Ziman's formula (on r²SCAN's electron-phonon coupling, with PBEsol's spin-orbit correction) gives HfPdCu (I4mm, tetragonal) a d ln ρe-ph/dT at T = 300 K (r2SCAN, SOC-corrected where applicable) of 0.350 % per K.
r²SCAN+rVV10 predicts that Ca2TlPb5 (Pbam, orthorhombic) has a compression modulus of 44 GPa.
r²SCAN+U gives Ga2Ti2O7 (C2/m, monoclinic) a volume per atom of 12.0 Å³/atom.
r²SCAN gives a PbZn2SiN4(010) slab (Pmn21, orthorhombic) a γ_surf of 1.14 J/m².
MPB, on r²SCAN with the gap of HSE06 gives BaLaGa3O7 (Cmm2, orthorhombic) a short-wavelength limit of anomalous group-velocity dispersion in a waveguide of 626 nm.
r²SCAN predicts that VAlB4 (P6/mmm, hexagonal) has a D_calc of 4.11 g/cm³, a signed distance to the hull of all other phases (positive above) of 39 meV per atom, an atomisation energy per atom of 5.88 eV per atom and a D(EF) of 0.16 per eV per atom.
r²SCAN predicts that PrPt8P2 (C2/m, monoclinic) has a ΔEf of -0.71 eV per atom.
r²SCAN+rVV10 gives ZnBe3Te4 (P-43m, cubic) a volume per atom of 23.9 Å³/atom.
r²SCAN predicts that CaPdCd2 (Pnma, orthorhombic) has a compression modulus of 65 GPa.
Meep, on r²SCAN gives Cu2ZrAl (P4/mmm) a wire-grid polarizer extinction ratio at 365 nm of 31.2 dB and a WGP transmittance at 365 nm of 66 %.
r²SCAN gives V8Ru (R-3, rhombohedral) a D_calc of 7.11 g/cm³, a signed distance to the hull of all other phases (positive above) of 0 meV per atom, an atomisation energy per atom of 5.03 eV per atom and a D(EF) of 1.18 per eV per atom.
r²SCAN+U gives CsMn2V2O7Cl (Pma2) a net magnetic moment μ of 0.00 μ_B/atom.
r²SCAN+U gives MgMnO3 (R-3) a D_calc of 4.37 g/cm³ and a signed distance to the hull of all other phases (positive above) of -5 meV per atom.
r²SCAN+rVV10 gives SrLu2Se4 (Pnma) a volume per atom of 26.4 Å³/atom.
HSE predicts that ZnInAlO4 (Cmcm, orthorhombic) has a net magnetic moment μ of 0.00 μ_B/atom.
HSE gives CaLaCoNbO6 (Pc, monoclinic) a calculated direct band gap of 4.08 eV, a D_calc of 5.74 g/cm³ and a signed distance to the hull of all other phases (positive above) of 1 meV per atom.